First-principles data

amorphous In-Ga-Zn oxide (In:Ga:Zn = 5:1:3), In atom (bonded to 6 O; 3.25 Å from the defect) at an O vacancy (charge +2; the missing O was bonded to 2 In and 2 Zn; nearest metals In at 2.1 Å, Zn at 2.4 Å, In at 2.6 Å, Zn at 2.8 Å and Zn at 2.8 Å) by r²SCAN (remark: not checked against measurements; a learned potential made the glass; includes a lasting rearrangement of the glass; without the cell's charged background, about 0.2 eV higher per unit of positive charge; with the core hole its sign may differ) → initial-state In 1s binding-energy shift (relative to its element's mean in the defect-free film) -0.01 eV, initial-state In 1s binding-energy shift (relative to the same atom without the defect) -0.17 eV
amorphous In-Zn-O with In:Zn = 1:1, In atom (with a share of the trapped electrons; neighbours O at 2.14, 2.15 and 2.20 Å; nearest metal Zn at 2.71 Å; 1.45 Å from the defect) at an O vacancy (charge 0; the missing O was bonded to 1 In and 3 Zn; nearest metals In at 1.5 Å, Zn at 1.9 Å, Zn at 2.2 Å, Zn at 2.9 Å and Zn at 3.3 Å) by r²SCAN (remark: not checked against measurements; a learned potential made the glass; with the core hole its sign may differ) → initial-state In 1s binding-energy shift (relative to its element's mean in the defect-free film) 0.32 eV, initial-state In 1s binding-energy shift (relative to the same atom without the defect) 0.37 eV
a-In–Ga–Zn–O with cation ratio In:Ga:Zn = 4:1:1, In atom (bonded to 5 O; 3.48 Å from the defect) at an O vacancy with one H 4.0 Å away (charge -1; as H on metal; the missing O was bonded to 4 In; the metals nearest to the vacant site are In at 1.7 Å, In at 1.9 Å, In at 2.0 Å, Zn at 3.7 Å and Ga at 3.8 Å) by r²SCAN (remark: not checked against measurements; a learned potential made the glass; metals trap two of the electrons, and in HSE06 such forms are almost never as stable as charge +1; without the cell's charged background, about 0.2 eV higher per unit of positive charge; with the core hole its sign may differ) → initial-state In 1s binding-energy shift (relative to its element's mean in the defect-free film) 0.07 eV, initial-state In 1s binding-energy shift (relative to the same atom without the defect) 0.06 eV
a-In–Ga–Zn–O with cation ratio In:Ga:Zn = 2:3:1, In atom (with a share of the trapped electrons; neighbours O at 2.07, 2.12 and 2.17 Å; nearest metal In at 2.77 Å; 1.47 Å from the defect) at an O vacancy with one H 2.6 Å away (charge -1; as H on metal; the missing O was bonded to 3 In; the metals nearest to the vacant site are In at 1.5 Å, In at 2.0 Å, In at 2.3 Å, Ga at 3.1 Å and Zn at 3.2 Å) by r²SCAN (remark: not checked against measurements; a learned potential made the glass; metals trap two of the electrons, and in HSE06 such forms are almost never as stable as charge +1; without the cell's charged background, about 0.2 eV higher per unit of positive charge; with the core hole its sign may differ) → initial-state In 1s binding-energy shift (relative to its element's mean in the defect-free film) -0.11 eV, initial-state In 1s binding-energy shift (relative to the same atom without the defect) 0.16 eV
amorphous In-Zn-O with In:Zn = 1:3, In atom (bonded to 6 O; 3.95 Å from the defect) at interstitial H (charge -1; as H on metal; nearest metals Zn at 1.6 Å, Zn at 1.7 Å, Zn at 2.0 Å, Zn at 2.6 Å and Zn at 3.4 Å) by r²SCAN (remark: not checked against measurements; a learned potential made the glass; usually not the lowest form at this charge; without the cell's charged background, about 0.2 eV higher per unit of positive charge; with the core hole its sign may differ) → initial-state In 1s binding-energy shift (relative to its element's mean in the defect-free film) -0.19 eV, initial-state In 1s binding-energy shift (relative to the same atom without the defect) -0.01 eV
amorphous In-Zn-O with In:Zn = 2:1, In atom (bonded to 5 O; 2.74 Å from the defect) at interstitial H (charge -1; as a hydroxyl; nearest metals Zn at 2.3 Å, In at 2.5 Å, In at 2.7 Å, In at 2.8 Å and In at 2.9 Å) by r²SCAN (remark: not checked against measurements; a learned potential made the glass; it may ionize in a larger cell; metals trap two of the electrons, and in HSE06 such forms are almost never as stable as charge +1; without the cell's charged background, about 0.2 eV higher per unit of positive charge; with the core hole its sign may differ) → initial-state In 1s binding-energy shift (relative to its element's mean in the defect-free film) 0.05 eV, initial-state In 1s binding-energy shift (relative to the same atom without the defect) -0.05 eV
amorphous In-Ga-O with In:Ga = 2:1, In atom (with a share of the trapped electrons; neighbours O at 2.06, 2.11 and 2.13 Å; nearest metal Ga at 2.64 Å; 5.34 Å from the defect) at interstitial H (charge -1; as a hydroxyl; nearest metals In at 2.5 Å, In at 2.7 Å, In at 2.7 Å, In at 2.7 Å and In at 2.8 Å) by r²SCAN (remark: not checked against measurements; a learned potential made the glass; metals trap two of the electrons, and in HSE06 such forms are almost never as stable as charge +1; includes a lasting rearrangement of the glass; without the cell's charged background, about 0.2 eV higher per unit of positive charge; with the core hole its sign may differ) → initial-state In 1s binding-energy shift (relative to its element's mean in the defect-free film) 0.46 eV, initial-state In 1s binding-energy shift (relative to the same atom without the defect) 0.69 eV
amorphous In₂O₃, In atom (bonded to 5 O; to 6 O without the defect; 2.87 Å from the defect) at an O vacancy holding two H (charge 0; as two H on metals; the missing O was bonded to 4 In; nearest metals In at 2.1 Å, In at 2.2 Å, In at 2.4 Å, In at 2.9 Å and In at 3.9 Å) by r²SCAN (remark: not checked against measurements; a learned potential made the glass; with the core hole its sign may differ) → initial-state In 1s binding-energy shift (relative to its element's mean in the defect-free film) -0.07 eV, initial-state In 1s binding-energy shift (relative to the same atom without the defect) -0.04 eV
a-In–Ga–Zn–O with cation ratio In:Ga:Zn = 2:1:3, In atom (bonded to 6 O; 3.76 Å from the defect) at interstitial H (charge +1; as a hydroxyl; nearest metals Zn at 2.2 Å, Zn at 2.4 Å, Zn at 2.4 Å, Zn at 2.5 Å and Zn at 3.2 Å) by r²SCAN (remark: not checked against measurements; a learned potential made the glass; includes a lasting rearrangement of the glass; without the cell's charged background, about 0.2 eV higher per unit of positive charge; with the core hole its sign may differ) → initial-state In 1s binding-energy shift (relative to its element's mean in the defect-free film) -0.07 eV, initial-state In 1s binding-energy shift (relative to the same atom without the defect) -0.10 eV
amorphous In-Zn-O with In:Zn = 5:1, In atom (bonded to 5 O; 3.60 Å from the defect) at interstitial H (charge -1; as a hydroxyl; nearest metals Zn at 2.3 Å, Zn at 2.6 Å, In at 2.7 Å, In at 2.7 Å and In at 3.0 Å) by r²SCAN (remark: not checked against measurements; a learned potential made the glass; it may ionize in a larger cell; metals trap two of the electrons, and in HSE06 such forms are almost never as stable as charge +1; includes a lasting rearrangement of the glass; without the cell's charged background, about 0.2 eV higher per unit of positive charge; with the core hole its sign may differ) → initial-state In 1s binding-energy shift (relative to its element's mean in the defect-free film) 0.08 eV, initial-state In 1s binding-energy shift (relative to the same atom without the defect) 0.27 eV
amorphous In-Ga-Zn oxide (In:Ga:Zn = 3:1:1), In atom (bonded to 6 O; 3.44 Å from the defect) at interstitial H (charge -1; as H on metal; nearest metals In at 1.9 Å, In at 2.0 Å, Zn at 2.7 Å, Ga at 2.9 Å and In at 3.4 Å) by r²SCAN (remark: not checked against measurements; a learned potential made the glass; usually not the lowest form at this charge; without the cell's charged background, about 0.2 eV higher per unit of positive charge; with the core hole its sign may differ) → initial-state In 1s binding-energy shift (relative to its element's mean in the defect-free film) 0.06 eV, initial-state In 1s binding-energy shift (relative to the same atom without the defect) -0.20 eV
a-In–Ga–Zn–O with cation ratio In:Ga:Zn = 5:1:6, In atom (neighbours O at 2.04, 2.14, 2.15 and 2.23 Å; H at 1.81 Å; nearest metal Zn at 3.10 Å; 1.81 Å from the defect) at an O vacancy holding one H (charge -1; as H on metal; the missing O was bonded to 3 In and 1 Ga; nearest metals In at 2.2 Å, In at 2.6 Å, Ga at 2.7 Å, In at 2.8 Å and In at 3.3 Å) by r²SCAN (remark: not checked against measurements; a learned potential made the glass; it may ionize in a larger cell; metals trap two of the electrons, and in HSE06 such forms are almost never as stable as charge +1; without the cell's charged background, about 0.2 eV higher per unit of positive charge; with the core hole its sign may differ) → initial-state In 1s binding-energy shift (relative to its element's mean in the defect-free film) -0.08 eV, initial-state In 1s binding-energy shift (relative to the same atom without the defect) 0.28 eV